SevenNet-l3i5 (machine-learned potential) gives cubic InCoO3 (Pm-3m, #221) a volume of 10 Å³/atom.
GFN1-xTB (tight binding) predicts that orthorhombic ordered W0.75Mo0.25Se2 (Imm2, #44) (-1% (001) biaxial strain) has a volume of 19 Å³/atom.